crystal & symmetry & system & theory & remark & result \\
\hline
InGaSn2 & P4/mmm & Cd substituting for Ga, 1 in 8 & DFT-LDA & doubtful: the cells may differ in a second way, such as a distortion that only some of them made, so their differences needn't come from the stated change & density of states within about 0.4 eV of the Fermi level 0.477 states/eV per atom \\
LiLa2ReO6 & P21/c & (010) surface, 8.5 Å film & SevenNet-l3i5 (machine-learned potential) & - & surface energy 0.84 J/m2 \\
TiP$_2$S$_6$ & R3 & two-dimensional (2D) nanosheet, 1L & r²SCAN+D3(BJ) & - & ionization energy 6.66 eV \\
Zr$_4$InC$_2$Se & P$\bar{6}$m2 & In$_{\mathrm{Se}}$[0] defect, 32 atoms per supercell, pure elements as reference & PET-OMAD-S (machine-learned potential) & - & defect formation energy 3.60 eV \\
Y$_2$RuIn$_3$ & P6$_3$/mmc & Ru$_{\mathrm{i}}$[0] defect, 36-atom simulation cell & WC & - & density of states within about 0.4 eV of the Fermi level 0.610 states/eV per atom \\
Pt$_3$SeS$_5$ & - & Sb$_{\mathrm{Pt}}$ defect (next to 6 S) in a sheet, 1-in-9 replacement & DFT (PBEsol) & - & lattice constant a 3.569 Å; lattice constant b 18.53 Å; height between the outermost atoms 2.750 Å; mean distance from the doped site to its 6 nearest neighbours 2.599 Å; change in area per atom 0.314 % \\
V$_2$Ir$_3$Al & P4/mmm & - & DFT (r2SCAN) & - & lattice constant a 2.799 Å; lattice constant c 10.41 Å; density 14.36 g/cm³; mean distance to the nearest neighbour 2.620 Å; shortest distance between two atoms 2.592 Å \\
V$_2$CrC$_2$ & Cmc2$_1$ & - & TM & - & density of states within about 0.4 eV of the Fermi level 0.648 states/eV per atom \\
BeCu2I4 & I-42m & (101) surface, 15.8 Å film & DFT (PBEsol) & - & ionization energy 5.24 eV \\
Cd2HgTe3 & Pmn21 & (010) surface, 13.8 Å film & hybrid DFT (HSE06) & - & electron affinity 3.92 eV \\
Sn4Bi2P & R-3m & - & DFT (PBEsol) & - & density of states within about 0.4 eV of the Fermi level 0.449 states/eV per atom \\
AgBSe$_2$ & I$\bar{4}$2d & (1 1 0) surface, thickness t = 4.0 Å & hybrid DFT (HSE06) & - & surface energy 0.11 J/m2 \\